RuMo2IrSi8 (Cmmm) / DFT-PBEsol / mean distance from Ir to its 8 nearest neighbours 2.464 Å
RuIr2NiSi8 (P2/m) / DFT-PBE / mean distance from Ir to its 8 nearest neighbours 2.470 Å